Calculated properties

ZnNi4O5 [C2/m]
functional: GGA-PBEsol
remark: not the ground state; doubtful: the cells may be in different spin or electronic states, so their differences needn't come from the stated change
average DOS within approximately ±0.2 eV of the Fermi level: 0.552 states/eV per atom